Calculations on tetragonal intermetallic Ni4Rh4Pt (I4/mmm) with r²SCAN yield a colour parameter L* of 88, an a* value of -1, a yellowness (b*) of 1 and a CIE 1976 a,b chroma of 2.

Calculations on tetragonal lanthanum iridium gallium silicide (La2Ir4GaSi3) (P-4m2) with r²SCAN yield an incompressibility of 172 GPa.